DFT results

Q: What does PET-MAD-S 1.6 (machine-learned potential) give for a neutral C vacancy (next to 3 Ta and 3 Zr) in Zr2TaC3 (P-3m1) (24-atom cell, from the pure elements)?
A: The defect formation energy is 1.40 eV.

Task: estimate the HSE06@PBE result for a neutral Ge vacancy (site 2 of 2) in K3AuGe4 (Pmmn) (32-atom cell) (remark: doubtful).
Answer: calculated widest gap near the Fermi level 0.707 eV